DFT results

We ran DFT-PBEsol on GaAl3P3As [R3m] and found that its hole conductivity effective mass (directional harmonic mean) is 0.290 m0.
We ran DFT-HSE06 on Zn2ScAl3O8 (zinc scandium aluminum oxide) [R-3m] ((0001) biaxial strain, ε = -0.8%) and found that its calculated band-gap energy is 5.44 eV.
We ran PET-MAD-S 1.6 (machine-learned potential) on In4GaAlP6 (indium gallium aluminum phosphide) [Cm] (+1.5% [100] uniaxial strain) and found that its strain energy per atom is 1.173 meV/atom and its σ_uniaxial (tensile > 0) is 1.068 GPa.
We ran MACE-MPA-0 (machine-learned potential) on TiHfCN [P4/mmm] (+0.75% biaxial strain in the (001) plane) and found that its cell volume per atom is 11.2 Å³ per atom.